Simulation summary

crystal & symmetry & functional & mean distance between the titanium site and the 4 closest atoms [Å] \\
\hline
magnesium metatitanate & No. 12 & DFT-r2SCAN & 1.829 \\